r2SCAN gives cubic hafnium iron antimonide HfFe₄Sb (F4̄3m) a mean Bader charge (Hf) of 1.43 e, a mean Bader charge (Fe) of -0.24 e and a mean Bader charge (Sb) of -0.48 e. r2SCAN gives monoclinic intermetallic Mg₇Ga₃ (C2/m) a plasma frequency of 6.04 eV, a rms Fermi velocity of 8.90 ×10⁵ m/s, a resistivity times mean free path of 12.8 ×10⁻¹⁶ Ω m², a lowest plasma frequency of 5.73 eV, a highest plasma frequency of 6.42 eV and a resistivity times mean free path along best axis of 11.4 ×10⁻¹⁶ Ω m². r2SCAN+U gives rhombohedral CrPoO₂ (R3̄m) a nearest neighbours (Cr–O) of 2.06 Å and a nearest neighbours (Po–O) of 2.40 Å. r2SCAN+rVV10 predicts that AuSeBr (Pnma) has an electron density of states mass of 1.1 m_e, an effective density of conduction states at 300 K of 2.9e+19 per cm³, a distance to the next conduction band of 0.00 eV, a hole mass of 0.46 m_e, a hole density of states mass of 0.47 m_e and an effective density of valence states at 300 K of 8e+18 per cm³.